First-principles data

When the RhNiGe(013) surface (No. 62) (NSP calculation) is calculated with r2SCAN+rVV10, the surface energy per unit area is 2.15 J/m2.
When the Zn2HgPd5(114) surface (No. 139) is calculated with r2SCAN+rVV10, the surface energy per unit area is 1.61 J/m2.
We ran r²SCAN on the AlFe4Ge(01-12) surface (No. 156) and found that its surface energy per unit area is 1.59 J/m2.
We ran r²SCAN on the Ni5B3(101) surface (No. 140) (NSP calculation) and found that its surface energy per unit area is 2.33 J/m2.
We ran r²SCAN on the (210) surface of Zr3Al2O (P4132) and found that its surface energy per unit area is 1.92 J/m2.
We ran PBEsol on the (210) surface of Mg2Hg (Pnma) and found that its surface energy per unit area is 0.70 J/m2.
When the (01-15) surface of Hf3Co8Cu (R3m) is calculated with r²SCAN, the surface energy per unit area is 2.53 J/m2.
When the Cd2Na13(032) surface (No. 2) is calculated with r2SCAN+rVV10, the surface energy per unit area is 0.29 J/m2.
When the (0001) surface of Ta4C2N (R-3m) is calculated with r²SCAN, the surface energy per unit area is 2.09 J/m2.
When the CuYCaAs2(11-28) surface (No. 186) is calculated with r²SCAN, the surface energy per unit area is 1.09 J/m2.
When the IrRhTb2(111) surface (No. 225) is calculated with r²SCAN, the surface energy per unit area is 1.52 J/m2.
When the Ga4CdP4S(11-20) surface (No. 160) is calculated with r²SCAN, the surface energy per unit area is 0.78 J/m2.
When the Al3InP4(100) surface (No. 215) is calculated with r²SCAN, the surface energy per unit area is 1.29 J/m2.
When the (20-1) surface of alpha-Ga4GeO8 (C2/m) is calculated with r²SCAN, the surface energy per unit area is 0.90 J/m2.
We ran r2SCAN+rVV10 on the (10-17) surface of ZnIn2SnO6 (R3) and found that its surface energy per unit area is 1.42 J/m2.
We ran r²SCAN on the monoclinic Cu2SiS3(010) surface (No. 9) and found that its surface energy per unit area is 0.49 J/m2.
When the CoMn2B2(131) surface (No. 65) is calculated with r²SCAN, the surface energy per unit area is 2.71 J/m2.
When the wurtzite-derived Mg2PN3(110) surface is calculated with r2SCAN+rVV10, the surface energy per unit area is 2.06 J/m2.
We ran r2SCAN+rVV10 on the NbTl3Se4(110) surface (No. 217) (remark: may be polar) and found that its surface energy per unit area is 0.60 J/m2.
We ran r²SCAN on the tetragonal lead(II) tellurite(201) surface and found that its surface energy per unit area is 0.32 J/m2.
We ran r2SCAN+rVV10 on the GaInZnTe4(100) surface (No. 82) and found that its surface energy per unit area is 0.51 J/m2.
When the (100) surface of BiAlTeCl4 (I-4) is calculated with r2SCAN+rVV10, the surface energy per unit area is 0.23 J/m2.
We ran r2SCAN+rVV10 on the Al12CdO19(10-11) surface (No. 194) (remark: perhaps lowered by a distortion) and found that its surface energy per unit area is 2.54 J/m2.
When the (201) surface of Sc5HfC4 (C2/m) is calculated with r²SCAN, the surface energy per unit area is 1.65 J/m2.
When the (001) surface of Zr2Se2S (C2/m) is calculated with r²SCAN, the surface energy per unit area is 0.52 J/m2.
We ran r²SCAN on the dolomite-type SrSnB2O6(10-17) surface (No. 148) and found that its surface energy per unit area is 0.96 J/m2.
We ran r²SCAN on the Au2Y5(11-3) surface (No. 15) and found that its surface energy per unit area is 1.17 J/m2.
When the CdCu2PbTe3S(010) surface (No. 8) is calculated with r2SCAN+rVV10, the surface energy per unit area is 0.40 J/m2.
We ran r2SCAN+rVV10 on the Cu2TlTe2(105) surface (No. 139) and found that its surface energy per unit area is 0.39 J/m2.
When the tellurium pentoxide(101) surface (No. 4) is calculated with r²SCAN, the surface energy per unit area is 0.69 J/m2.
We ran r²SCAN on the Ga2Ca3P4(001) surface (No. 15) and found that its surface energy per unit area is 0.72 J/m2.
We ran r2SCAN+rVV10 on the Al2BiNdO6(11-20) surface (No. 146) and found that its surface energy per unit area is 1.79 J/m2.